{"compound": "1T-HfTe2", "space_group": "P-3m1", "system": "electrons", "method": "r2SCAN + SOC", "remark": "The undoped crystal's own electrons and holes change the coefficient by 10 μV/K or more up to 10²¹ per cm³ at 300 K, up to 10²¹ at 600 K and up to 10²¹ at 900 K, and the second set's often at heavier doping and lower temperature too. Those values hang on the overlap, and on giving electrons and holes the same relaxation time. r2SCAN can close a real gap. HSE06 gives these bands no gap", "highest power factor normalised by the relaxation time at room temperature [×10¹⁰ W/(m K² s)]": 9.7, "highest power factor normalised by the relaxation time at 600 K [×10¹⁰ W/(m K² s)]": 26, "highest power factor normalised by the relaxation time at 900 K [×10¹⁰ W/(m K² s)]": 41}
{"compound": "YTa3N6", "space_group": "P21/m", "system": "positive charge carriers (holes)", "method": "HSE06 + SOC", "(S²σ/τ)_max at room temperature subject to abs(S) ≥ 100 μV/K [×10¹⁰ W/(m K² s)]": 6.4}